In3P2As [#156], neutral vacancy on the indium sublattice (VIn) (next to 1 As and 3 P), relative to the pure elements, supercell of 24 atoms; SevenNet-l3i5 (machine-learned potential); formation energy: 2.51 eV
rock-salt zirconium mononitride(001) surface, 13.7 Å slab; PBEsol; surface energy σ: 1.59 J m⁻²
SrPbTi2O6 [#25], niobium-on-titanium substitution (NbTi), substitution level 1/8; SCAN; computed width of the largest electronic gap close to EF: 2.604 eV; computed energy gap between occupied and unoccupied states: 0.000 eV; vs experimental value: Pb0.5Sr0.5TiO3 (alloy): optical gap 3.55 eV (film)
LiFe6Si4 [#166]; LDA; average DOS within approximately ±0.4 eV of the Fermi level: 0.736 states/eV per atom; spin polarisation near the Fermi level: -60.18 %; highest spin magnetic moment among all atomic sites: 1.544 Bohr magnetons
Sc2InGaAl2N6 [#5]; PET-OMat-S (machine-learned potential); bulk modulus K: 190 GPa
ordered Ba0.75Sr0.25SnO2 [#1]; SevenNet-l3i5+D3(BJ) (machine-learned potential); S-wave velocity of the polycrystalline material: 1.950 km/s; elastic-constant Debye temperature TD: 241.8 K
Ba3Sr3GaBiO2 [#115]; r2SCAN; atomic volume: 29.6 Å³/atom
Ag2GaSn(11-20) surface [#187], 6.5 Å slab; PET-OMAD-S (machine-learned potential); surface energy σ: 0.47 J m⁻²
La3Al11 [C2/m], Sn substituting for Al (12-fold site), 1 in 22; r2SCAN; lattice parameter a: 13.89 Å; unit cell dimension b: 10.14 Å; c-axis lattice parameter: 4.457 Å; mean dopant-site bond length (CN = 12): 3.162 Å; relative change in mean atomic volume: 1.477 %
cubic strontium fluoride [#225], silver-on-strontium substitution (AgSr), substitution level 1/8; vdW-DF-C09 (remark: doubtful: it includes the strain energy of another functional's geometry); substitution energy E_sub: 9.78 eV
MgCd3Zn2Te6 [P3m1], neutral Te vacancy (site 6 of 6), 36-atom cell, from the pure elements; PBEsol; formation energy: 2.80 eV
HfZr2N3 [P-3m1]; PBE; average DOS within approximately ±0.2 eV of the Fermi level: 0.317 states/eV per atom; Hill shear modulus: 153.9 GPa; E_VRH: 384.3 GPa; c11: 451.6 GPa; c12: 141.2 GPa; c13: 171.8 GPa
WMo6 [#12]; PET-OMAD-S (machine-learned potential) (remark: without LO-TO splitting); highest-frequency Γ mode without LO–TO splitting: 250 cm^-1
cubic Laves phase NbCr2; PBE; lattice parameter a: 6.939 Å; vs experimental value: a = 6.99 Å (MgCu2 type)
Ge3C(11-20) surface [#156], 8.9 Å slab; PBE+D3; computed direct band gap: 0.253 eV
SnPb2Mg3Se6 [C2/m], (010) surface, 6.2 Å film; PBEsol (remark: doubtful: it includes the strain energy of another functional's geometry); surface energy σ: 0.62 J m⁻²
MgSc2Al(110) surface [#225], 9.7 Å slab; PBEsol; average nearest-neighbor distance: 2.942 Å; height difference between the highest and lowest nuclei in the film: 8.167 Å; minimum interatomic distance: 2.905 Å
antifluorite lithium telluride(110) surface, 11.5 Å slab; PBE; surface energy σ: 0.32 J m⁻²
ordered Mg0.5Zn0.5O(010) surface [#12], 7.5 Å slab; PBEsol; computed energy band gap: 0.85 eV; vs experimental value: Mg0.5Zn0.5O (alloy): band gap 4.5 eV (film)
wurtzite zinc telluride(11-20) surface, 8.7 Å slab; rev-vdW-DF2; E_vac − E_VBM: 5.53 eV; vs experimental value: ZnTe (F-43m): ionisation energy 5.79 eV
Pt2CuAl2 [#156], lithium-on-platinum substitution (LiPt) (next to 5 Al, 3 Cu and 3 Pt), substitution level 1/12; LDA; average DOS within approximately ±0.4 eV of the Fermi level: 0.394 states/eV per atom
LaYTa2O8 [#3]; LDA; atomic volume: 12.5 Å³/atom
Hg3ZnTe4 [P-43m], I substituting for Te, 1 in 16; PET-MAD-S 1.6 (machine-learned potential); substitution energy E_sub: -0.35 eV
L12 Ni3Pd [Pm-3m]; MACE-MPA-0 (machine-learned potential); lowest zone-centre optic mode frequency (negative when imaginary): 149.7 cm^-1